At the DFT-PBEsol level, orthorhombic InScYN₃ (Imm2, no. 44) shows an energy per atom referenced to the C2/m-ordered phase with 57% unlike pairs of -0.623 meV atom⁻¹.